Simulation summary

| Formula | Symmetry | Case | Method | Remark | Result |
|---|---|---|---|---|---|
| Ti₂WZr₂C₅ | R3m | - | PET-OMat-S (machine-learned potential) | - | elastic constant C44 185.4 GPa; Poisson's ratio from the Hill-averaged bulk and shear moduli 0.217; longitudinal sound speed in the polycrystalline material 7.945 km s⁻¹; speed of sound (shear waves, polycrystal) 4.775 km s⁻¹; Θ_D (elastic) 700.1 K |
| Zn₈Sc₃Hf | P3m1 | - | MACE-MPA-0 (machine-learned potential) | - | elastic constant C44 44.63 GPa; Poisson's ratio from the Hill-averaged bulk and shear moduli 0.270; longitudinal sound speed in the polycrystalline material 4.588 km s⁻¹; speed of sound (shear waves, polycrystal) 2.577 km s⁻¹; Θ_D (elastic) 334.2 K |
| MgCdRh8Zn4Sn2 | I4/mmm | on the lattice of MgCdRh8Zn4Ge2 | SevenNet-l3i5 (machine-learned potential) | - | elastic constant C44 83.29 GPa; Poisson's ratio from the Hill-averaged bulk and shear moduli 0.402; longitudinal sound speed in the polycrystalline material 5.186 km s⁻¹; speed of sound (shear waves, polycrystal) 2.101 km s⁻¹; Θ_D (elastic) 291.5 K |
| MAX-phase GaV₂C | - | - | MACE-MPA-0 (machine-learned potential) | - | elastic constant C44 111.4 GPa; Poisson's ratio from the Hill-averaged bulk and shear moduli 0.271; longitudinal sound speed in the polycrystalline material 6.890 km s⁻¹; speed of sound (shear waves, polycrystal) 3.863 km s⁻¹; Θ_D (elastic) 559.7 K |
| V₂Sc₂SiGe | I4mm | - | PET-OMat-S (machine-learned potential) | - | elastic constant C44 70.63 GPa; Poisson's ratio from the Hill-averaged bulk and shear moduli 0.304 |
| Al₃CuCo₃ | R3m | - | EAM (force field) | doubtful: it relaxed to a cell whose proportions differ from the given one's by over 8% | elastic constant C44 35.48 GPa; Poisson's ratio from the Hill-averaged bulk and shear moduli 0.316; longitudinal sound speed in the polycrystalline material 4.930 km s⁻¹; speed of sound (shear waves, polycrystal) 2.557 km s⁻¹; Θ_D (elastic) 358.4 K |
| ZrHfSi | I4/mmm | - | PET-OMat-S (machine-learned potential) | - | elastic constant C44 63.08 GPa; Poisson's ratio from the Hill-averaged bulk and shear moduli 0.301; longitudinal sound speed in the polycrystalline material 4.762 km s⁻¹; speed of sound (shear waves, polycrystal) 2.541 km s⁻¹; Θ_D (elastic) 314.4 K |
| Ag₅Cu₄ | I4/mmm | - | SevenNet-0 (machine-learned potential) | - | elastic constant C44 34.88 GPa; Poisson's ratio from the Hill-averaged bulk and shear moduli 0.389; longitudinal sound speed in the polycrystalline material 3.767 km s⁻¹; speed of sound (shear waves, polycrystal) 1.608 km s⁻¹; Θ_D (elastic) 217.8 K |
| Ag₅Mg₄Sr | P4/mmm | - | PET-OMat-S (machine-learned potential) | - | elastic constant C44 29.12 GPa; Poisson's ratio from the Hill-averaged bulk and shear moduli 0.312; longitudinal sound speed in the polycrystalline material 3.700 km s⁻¹; speed of sound (shear waves, polycrystal) 1.933 km s⁻¹; Θ_D (elastic) 234.8 K |
| PdCsBr₃ | P6₃/mmc | - | MACE-MPA-0 (machine-learned potential) | - | elastic constant C44 1.51 GPa; Poisson's ratio from the Hill-averaged bulk and shear moduli 0.353; longitudinal sound speed in the polycrystalline material 1.952 km s⁻¹; speed of sound (shear waves, polycrystal) 0.929 km s⁻¹; Θ_D (elastic) 96.65 K |
| Pd₇Co | Fm3̄m | - | HSE12 | - | elastic constant C44 81.64 GPa; largest local spin magnetic moment μ_spin 2.634 μ_B; Poisson's ratio from the Hill-averaged bulk and shear moduli 0.340; longitudinal sound speed in the polycrystalline material 4.692 km s⁻¹; speed of sound (shear waves, polycrystal) 2.313 km s⁻¹; Θ_D (elastic) 315.0 K |
| Pd₅Rh₄ | I4/mmm | - | PET-OMat-S (machine-learned potential) | - | elastic constant C44 97.46 GPa; Poisson's ratio from the Hill-averaged bulk and shear moduli 0.332; longitudinal sound speed in the polycrystalline material 4.973 km s⁻¹; speed of sound (shear waves, polycrystal) 2.494 km s⁻¹; Θ_D (elastic) 340.0 K |
| ScCaSb₂ | I4/mmm | - | PET-OMAD-S (machine-learned potential) | - | elastic constant C44 24.96 GPa; Poisson's ratio from the Hill-averaged bulk and shear moduli 0.238; longitudinal sound speed in the polycrystalline material 3.808 km s⁻¹; speed of sound (shear waves, polycrystal) 2.233 km s⁻¹; Θ_D (elastic) 246.0 K |
| CaBa₃S₄ | P4/mmm | on the lattice of Ba3CaSe4 | PET-OMat-S (machine-learned potential) | - | elastic constant C44 20.36 GPa; Poisson's ratio from the Hill-averaged bulk and shear moduli 0.190; longitudinal sound speed in the polycrystalline material 3.869 km s⁻¹; speed of sound (shear waves, polycrystal) 2.394 km s⁻¹; Θ_D (elastic) 240.2 K |
| Mg3HgZnTe5 | R3m | - | PET-MAD-S 1.6 (machine-learned potential) | - | elastic constant C44 11.79 GPa; Poisson's ratio from the Hill-averaged bulk and shear moduli 0.336; longitudinal sound speed in the polycrystalline material 3.385 km s⁻¹; speed of sound (shear waves, polycrystal) 1.683 km s⁻¹; Θ_D (elastic) 175.3 K |
| Ni₂Fe₅Mn | I4/mmm | - | MEAM (force field) | - | elastic constant C44 113.4 GPa; Poisson's ratio from the Hill-averaged bulk and shear moduli 0.334; longitudinal sound speed in the polycrystalline material 5.647 km s⁻¹; speed of sound (shear waves, polycrystal) 2.821 km s⁻¹; Θ_D (elastic) 414.7 K |